When Ta6FeSb2 (P-62m) is calculated with HSE (remark: doubtful: the reference from which the result counts may be unsound), the ΔHf is 0.02 eV/atom. We ran rev-vdW-DF2 on Nb2Pt3S4Se6 (P3m1) and found that its ΔHf is -0.62 eV/atom. When FePdMn2N (P4/mmm) is calculated with MACE-MPA-0 (machine-learned potential), the ΔHf is -0.23 eV/atom. We ran r²SCAN on Ca2MoAgO6 (C2/m) and found that its ΔHf is -2.26 eV/atom. When V5Cu (P4/mmm, tetragonal) is calculated with SevenNet-l3i5 (machine-learned potential), the ΔHf is 0.04 eV/atom. When Ag9Cu (P4/m, tetragonal) is calculated with r²SCAN, the ΔHf is 0.04 eV/atom. We ran rev-vdW-DF2 on SrZnBiF (P4/nmm, tetragonal) (remark: doubtful: it includes the strain energy of another functional's geometry) and found that its ΔHf is -1.69 eV/atom. We ran PET-OMat-S (machine-learned potential) on ZrRhCuIn (F-43m) and found that its ΔHf is -0.45 eV/atom. When Y3PtCd2 (P-3m1, trigonal) is calculated with GGA-PBEsol, the ΔHf is -0.63 eV/atom. We ran optPBE-vdW on LaFe2C2 (I4/mmm, tetragonal) and found that its ΔHf is -0.30 eV/atom. When Ti5NbIr6 (Immm, orthorhombic) is calculated with vdW-DF-cx (remark: doubtful: it includes the strain energy of another functional's geometry), the ΔHf is -0.88 eV/atom. We ran BEEF-vdW on ZrTiCo2 (P42/mmc, tetragonal) (remark: doubtful: it includes the strain energy of another functional's geometry) and found that its ΔHf is -0.31 eV/atom. When HfZrGe2O8 (P-42m, tetragonal) is calculated with r²SCAN, the ΔHf is -2.57 eV/atom. When MgGa2SiO6 (R3, rhombohedral) is calculated with rSCAN (remark: doubtful: it includes the strain energy of another functional's geometry), the ΔHf is -2.55 eV/atom. We ran RPA@r²SCAN on CdAlPTe (R3m) and found that its ΔHf is -0.50 eV/atom. When CuAg3Cd2Ge2S4Se4 (C2, monoclinic) is calculated with PBEsol+D3(BJ) (remark: doubtful: it includes the strain energy of another functional's geometry), the ΔHf is -0.24 eV/atom. We ran HSE on CsNaCd2P2 (P4mm) and found that its ΔHf is -0.34 eV/atom. When BaCd2 (P6/mmm, hexagonal) is calculated with PET-OMAD-S (machine-learned potential), the ΔHf is -0.29 eV/atom. When Sr2SH2 (P-3m1, trigonal) is calculated with r²SCAN, the ΔHf is -1.36 eV/atom. When MgCdSe2 (P-6m2, hexagonal) is calculated with r²SCAN, the ΔHf is -1.02 eV/atom. We ran HSE on HfVSi (P4/nmm, tetragonal) (remark: doubtful: it includes the strain energy of another functional's geometry) and found that its ΔHf is -0.85 eV/atom. When VGaF3 (Pm-3m, cubic) is calculated with r²SCAN, the ΔHf is -2.41 eV/atom. We ran SevenNet-0 (machine-learned potential) on PbAg2S2 (I41/amd, tetragonal) and found that its ΔHf is -0.24 eV/atom. We ran PET-OMat-S (machine-learned potential) on Ru2Co5Ni (I4/mmm, tetragonal) and found that its ΔHf is 0.16 eV/atom.